| compound | space group | system | method | result |
|---|---|---|---|---|
| iron titanium oxide (Fe2TiO5) | Cmc2_1, no. 36 | -3% axial strain in the [100] direction | PBE | electron effective mass 1.99 m_0 |
| Cd5SSe2Te2 | R3m, no. 160 | - | PBE | crystal density 5.308 g/cm³; average nearest-neighbor distance 2.688 Å; a 4.465 Å; unit cell dimension c 54.74 Å; average Cd-site bond length (4 nearest neighbors) 2.739 Å |